First-principles data

Crystal, Space group, Functional, Result
Li3NbS4, I41/amd, "the study of doping limits (r2SCAN+rVV10, against HSE06's band edges)", p-type doping limit relative to the valence band maximum 0.47 eV; n-type doping limit below the conduction band minimum 0.13 eV; minimum of the electron and hole doping limits 0.13 eV
MgCd4O5, R-3m, "the study of doping limits (r2SCAN+rVV10, against HSE06's band edges)", p-type doping limit relative to the valence band maximum 0.44 eV
Li2HgZnGa2S6, C2, "the study of doping limits (r2SCAN, against HSE06's band edges)", p-type doping limit relative to the valence band maximum 1.06 eV; n-type doping limit below the conduction band minimum 0.94 eV; minimum of the electron and hole doping limits 0.94 eV
MgSnP2, I-42d, "the study of doping limits (r2SCAN, against HSE06's band edges)", p-type doping limit relative to the valence band maximum 0.65 eV; n-type doping limit below the conduction band minimum 0.18 eV; minimum of the electron and hole doping limits 0.18 eV
P2O3, P21, "the study of doping limits (r2SCAN+rVV10, against HSE06's band edges)", p-type doping limit relative to the valence band maximum -1.07 eV
In2GaAs3, Imm2, "the study of doping limits (r2SCAN, against HSE06's band edges)", p-type doping limit relative to the valence band maximum -0.67 eV; n-type doping limit below the conduction band minimum -1.00 eV
CaY3ZnGaSe8, Pmn21, "the study of doping limits (r2SCAN+rVV10, against HSE06's band edges)", p-type doping limit relative to the valence band maximum 1.14 eV; n-type doping limit below the conduction band minimum 0.95 eV; minimum of the electron and hole doping limits 0.95 eV
Bi3SbO8, P-1, "the study of doping limits (r2SCAN, against HSE06's band edges)", p-type doping limit relative to the valence band maximum 0.74 eV; n-type doping limit below the conduction band minimum 0.22 eV
NaLiMg4Ga2Te8, P-42m, "the study of doping limits (r2SCAN+rVV10, against HSE06's band edges)", p-type doping limit relative to the valence band maximum 1.01 eV; n-type doping limit below the conduction band minimum 1.06 eV; minimum of the electron and hole doping limits 1.01 eV
mercuric telluride, Pnnm, "the study of doping limits (r2SCAN+rVV10, against HSE06's band edges)", p-type doping limit relative to the valence band maximum -0.16 eV; n-type doping limit below the conduction band minimum -0.11 eV
Bi3Al5O12, Ia-3d, "the study of doping limits (r2SCAN, against HSE06's band edges)", p-type doping limit relative to the valence band maximum 0.46 eV
Sr3SnS, Pnma, "the study of doping limits (r2SCAN+rVV10, against HSE06's band edges)", p-type doping limit relative to the valence band maximum -0.12 eV; n-type doping limit below the conduction band minimum -0.48 eV